Computed values

With HSEsol, we obtain for RbMg₃AuTe₄ (space group R-3m) a volume of 34.5 Å³/atom. Calculations on CoNiBe2 (space group I4/mmm) with r²SCAN yield a volume of 8.5 Å³/atom. Calculations on Y₆Ga₂O (space group P2₁/c) with r²SCAN yield a volume of 24.9 Å³/atom. Calculations on HgTe₄ (space group P3₁21) with r2SCAN+rVV10 yield a volume of 32.7 Å³/atom.